First-principles data

theta-alumina, V_Al, charge 0, spin 3/2, on the Al site with 4 O at a mean 1.77 Å, about C2 symmetry, nucleus: Al with 4 O at 1.75 to 1.79 Å, 3.4 Å from the atom with the most spin, mean of 2 alike by HSE (remark: the ground state is unsure) → ²⁷Al nuclear quadrupole coupling constant (NQCC) -7.61 MHz, η_EFG 0.26, spin-up minus spin-down electron count in the atom's Voronoi cell -0.003 electrons, s contribution to the site's PAW-sphere spin magnetisation -0.002 electrons, net p-electron spin within the atom's projector augmented-wave sphere -0.003 electrons, Nd↑ − Nd↓ in the atom's PAW sphere 0.001 electrons
wurtzite AlN (space group P63mc), vacancy of Al next to a vacancy of N, charge -1, spin 1/2, about Cs symmetry, nucleus: Al with 3 N at 1.84 to 1.85 Å, with the most spin, mean of 2 alike by DD-PBE0 on HSE06 geometries → ²⁷Al nuclear quadrupole coupling constant (NQCC) 20.3 MHz, spin-up minus spin-down electron count in the atom's Voronoi cell 0.254 electrons